According to hybrid DFT (HSE06), a Si vacancy with 2 added H atoms near the Si₃N₄/Si(001) interface (Si side of interface 1, d = 1.2 Å) (remark: one site in one model) has a total spin magnetic moment (q = 0) of 0.00 Bohr magnetons.
At the r²SCAN on r²SCAN+rVV10 geometries level, an F atom (bonded to Mo, and to Ti of the surface; F-Mo 2.06 Å, F-surface Ti 2.03 Å) of intact adsorbed MoF6 on surface-hydroxylated anatase TiO₂(001) (4.7 OH_t/nm²) (0.78 nm⁻² coverage) (remark: the real surface's full reconstruction is left out; at best metastable, as a reacted form is lower) shows a Bader atomic charge q(F) in the electronic ground state of -0.67 e, a final-state Bader charge of F, including the core-hole charge of 0.00 e and a number of electrons gained by the adsorbate on core-hole formation from Bader analysis, which overestimates the charge transfer of 0.22.
At the r²SCAN on r²SCAN+rVV10 geometries level, the reaction Hf-O + HBr → Hf-Br + H-O of one molecule with one Hf-O bond in Hf₂Si₂O₅N₂ in the amorphous state (one representative scissile bond of 2.27 Å making angles of 101° and 106° at O, first shells: 5 O and 2 N around the attacked Hf, 3 Hf around the leaving O) (remark: the same calculation in r2SCAN+rVV10 missed its lab check on reaction energies; a learned potential made the glass; other bonds change too; the search is unsure in glasses with a metal; the molecule falls apart with no barrier; the attacked bond doesn't fully break) shows a ΔE_rxn (vs. free molecule + empty glass, negative = favourable) of 2.49 eV.
According to transition-state theory on RPBE//r²SCAN+rVV10, the reaction O-SiHCl2* + NH3 → O-SiCl2(NH2)* + H2 (co-reactant's ligand exchange; following O-H* + SiHCl3 → O-SiHCl2* + HCl; the grafted Si is bonded to one O of the surface) on α-cristobalite SiO₂(101) surface with 4.9 single silanol groups/nm² (1.63 nm² surface cell) (remark: r2SCAN+rVV10 missed its lab check on barriers) has a common logarithm of the reaction rate in s⁻¹ per open site under 1 Torr of reactant gas at 100 °C of -15.1, a common logarithm of the reaction rate in s⁻¹ per open site under 1 Torr of reactant gas at 200 °C of -11.7, a common logarithm of the reaction rate in s⁻¹ per open site under 1 Torr of reactant gas at 300 °C of -9.5 and a common logarithm of the reaction rate in s⁻¹ per open site under 1 Torr of reactant gas at 400 °C of -8.0.
At the r²SCAN+rVV10 level, initially bare Si(100), with buckled dimers (p(2×2)), after adsorbing 8.5 I per nm² (1.18 nm² cell) (remark: a rebuilt layer, which a real surface needn't reach) shows a q_I from Bader charge analysis, averaged over added I with 1 Si in the first coordination shell of -0.51 e and a d_I-Si (avg.), added I bound to 1 Si of 2.467 Å.
At the hybrid DFT (HSE06) level, C on Ge's site next to S on Ge's site in diamond-cubic Ge [Fd-3m] (at the measured lattice, charge +1, spin 1/2, about C3v symmetry, nucleus: Ge with 4 Ge at 2.44 to 2.45 Å, 6.37 Å from the atom with the most spin, mean of 3 alike) (remark: the isotropic part lacks core polarization) shows a germanium-73 hyperfine tensor eigenvalue closest to zero of -1.28 MHz, a ⁷³Ge principal hyperfine coupling constant of intermediate magnitude of -1.29 MHz and a germanium-73 hyperfine interaction along the principal axis of strongest coupling of -2.33 MHz.
At the r²SCAN+rVV10//rev-vdW-DF2 level, the reaction BHOC(CH3)(CHC(CH3)(O))* → BOC(CH3)(CHC(CH3)(O))* + H* on Mo(111) (remark: not checked against measurements) shows an energy of reaction with all species adsorbed separately of -0.09 eV.
According to PBEsol ΔSCF on HSE06+D3(BJ) geometries, an O atom (bonded to 2 Hf at 1.93 to 1.98 Å with an angle of 109°; 3.0 Å from the defect's centre; 1.2 Å into the amorphous HfO2 from the interface) at an O dangling bond (backed by one Hf) with Cl in place of the O (charge 0; 1.2 Å into the amorphous HfO2 from the interface) in a stack of a-HfO₂/1L-WSe₂ heterostructure (remark: atoms' shifts narrowly missed their lab check; one small model of the interface) has an O 1s binding energy shift with respect to the same atom without the defect of -0.24 eV, an initial-state O 1s binding energy shift relative to the same atom in the defect-free structure of -0.21 eV and an O 1s chemical shift due to final-state effects, relative to the same atom in the defect-free system of -0.03 eV.
At the r²SCAN with half a core hole level, an O atom (neighbours Ga at 1.88 Å (which has 5 O), Ga at 2.02 Å (6 O), In at 2.17 Å (6 O), In at 2.33 Å (6 O); 2.68 Å from the defect) at an O vacancy (charge +2; the missing O was bonded to 1 In and 2 Ga; nearest metals Ga at 2.1 Å, In at 2.1 Å, Ga at 2.2 Å, Ga at 2.6 Å and Ga at 3.4 Å) in non-crystalline In-Ga oxide of metal composition In:Ga = 1:2 (broadening width 1 eV, energies corrected to reproduce the experimental peak in ZnO) (remark: such values missed their lab check; a learned potential made the glass; includes a lasting rearrangement of the glass) shows a photon energy at which the O K-edge absorption cross section first reaches 0.25 Mb of 532.13 eV, a centre of gravity of the oxygen K-edge X-ray absorption spectrum over 528–548 eV of 539.04 eV, a X-ray absorption peak energy E_p (O K edge, 1st of 4 peaks) of 535.2 eV, a position of the 2nd of 4 oxygen K-edge absorption peaks of 539.3 eV, an energy of the 3rd of 4 peaks in the O K-edge XAS spectrum of 541.6 eV and a X-ray absorption peak energy E_p (O K edge, 4th of 4 peaks) of 546.5 eV.
At the PBEsol ΔSCF on r²SCAN+rVV10 geometries level, a surface Ti atom (bonded to 5 N, and to Br of the adsorbate; level with the adsorbate-free surface's top heavy atom; one of 4 alike) beside intact adsorbed SiBr4 on clean TiN(100) slab (0.86 nm⁻² coverage) (remark: its lab check passed, but had no case like this; partly dissociated, with a bond stretched by over 18%; at best metastable, as a reacted form is lower) shows a Ti 2p3/2 binding energy shift relative to the substrate peak of 0.15 eV.
At the DFT (r2SCAN) level, an O atom (neighbours Ga at 1.88 Å (which has 4 O), Ga at 1.88 Å (4 O), Zn at 2.04 Å (3 O); 3.13 Å from the defect) at an O vacancy with one H 2.4 Å away (charge -1; as H on metal; the missing O was bonded to 1 Ga and 3 Zn; the metals nearest to the vacant site are Zn at 1.6 Å, Ga at 1.8 Å, Zn at 2.0 Å, Zn at 2.5 Å and Zn at 3.5 Å) in non-crystalline Ga-Zn oxide of metal composition Ga:Zn = 1:2 (remark: such values missed their lab check; a learned potential made the glass; metals trap two of the electrons, and in HSE06 such forms are almost never as stable as charge +1) shows an oxygen-17 quadrupolar coupling C_Q of 4.59 MHz and a quadrupolar asymmetry parameter η_Q of 0.60.
At the DFT (r2SCAN) level, the F-43m AlP host with carbon incorporated at 3.12% of the phosphorus lattice positions (7.6×10²⁰ cm⁻³) (periodically repeated neutral dopants, lattice constants fixed at the undoped r2SCAN values, no SOC) (remark: not checked against measurements) shows a rigid-band E_V − E_F of the undoped host at the same hole density of 0.129 eV and a density of states at E_F with the host bands unperturbed and E_F shifted to give the same hole concentration of 8.5e+21 per eV per cm³.